Simulation summary

Sm2Ti2O7 (Fd-3m) was studied in hybrid DFT (HSE06) (remark: 4f levels left out), where its calculated band gap equals 4.53 eV. In the lab, Sm2Ti2O7 (Fd-3m) shows an optical gap of 3.8 eV (pyrochlore, powder, 298 K, direct, UV-visible absorption Tauc plot).
Within DFT (r2SCAN), the Sc$_6$Zr$_2$O (20$\bar{1}$) surface (#12) is found to have a work function of 3.66 eV.
Within hybrid DFT (HSE06), KDy(CO3)2 (C2/c) (remark: 4f levels left out) is found to have a calculated least direct gap of 6.29 eV.
Within r2SCAN+rVV10, the Au$_2$InTe$_3$ (33$\bar{1}$) surface (#9) is found to have a surface energy of 0.36 J/m2.
the Ti$_3$Zn$_2$O (211) surface (#213) was studied in r2SCAN+rVV10, where its work function equals 3.74 eV.
Sc2V3O8 (C2/m) was studied in DFT (r2SCAN), where its formation energy equals -3.06 eV/atom.
Within DFT (r2SCAN), Sc$_4$Pt$_2$In$_5$ (#55) is found to have a density of 8.15 g/cm³, an energy above competing phases of 35 meV/atom, a cohesive energy of 4.38 eV/atom and a states at Fermi level of 0.54 per eV per atom.
chalcopyrite CuAlTe$_2$ was studied in MPB, on r2SCAN with the gap of HSE06, where its least pitch of two waveguides at 1550 nm equals 1315 nm.